r2SCAN+D3(BJ) gives a neutral Se interstitial in In4Ga4SSe7 (space group P1) (32-atom cell) a maximum host-atom displacement of 1.189 angstrom.
HLE16 gives Fe-site Cd in tavorite FeSO<sub>4</sub>F (space group C2/c, #15) (1 of 4 replaced) (remark: not the ground state) a net μ<sub>spin</sub> per cell of 14.08 μ_B and a maximum local spin moment of 4.098 μ_B.
DFT-PBEsol predicts that the Mg-Hf-Zr compound Mg<sub>3</sub>Hf<sub>3</sub>Zr (space group P6<sub>3</sub>/m, #176) has a calculated band gap of 0.00 eV.
DFT-r2SCAN gives Y<sub>6</sub>SbP<sub>2</sub>S<sub>3</sub> (space group C2/m, #12) a ΔE<sub>f</sub> of -2.03 eV/atom.
DFT-r2SCAN predicts that ZnHgSe<sub>2</sub> (zinc mercury selenide) (space group Cm, #8) has a K<sub>0</sub> of 56 GPa.
DFT-HSE06 gives Sr<sub>2</sub>SiO<sub>4</sub> (100) (space group P2<sub>1</sub>/m, #11) (slab thickness = 10.4 Å) a calculated band gap of 4.65 eV.
DFT (LDA) gives the Au-Cu-Zn compound AuCu<sub>2</sub>Zn (space group P4/mmm, #123) an electronic DOS in a window of about ±0.4 eV centered on the Fermi energy of 0.306 states/eV per atom.
MACE-MPA-0 (machine-learned potential) gives a neutral vacancy on the Pt sublattice in Pt<sub>2</sub>Ge (platinum germanide) (space group I4/mmm, #139) (supercell of 24 atoms, under germanium-rich conditions) a defect formation enthalpy ΔH<sub>f</sub> of 0.34 eV.